{"compound": "TiVO3", "space_group": "R3c, No. 161", "system": "neutral Ti vacancy", "method": "r²SCAN+U", "change in total supercell magnetisation on introducing a vacancy [μ_B]": 2}
{"compound": "BaB2S", "space_group": "P4/nmm, No. 129", "method": "r²SCAN+rVV10", "Wulff-shape surface energy Σγ_hkl A_hkl/ΣA_hkl [J m-2]": 0.62, "surface area fraction of the dominant form on the equilibrium crystal shape [%]": 65, "equilibrium morphology flatness": 3.61, "equilibrium crystal shape (ECS) elongation": 1, "equilibrium morphology sphericity": 0.69, "energy of formation for a particle 5 nanometres in size [eV per atom]": -1.114}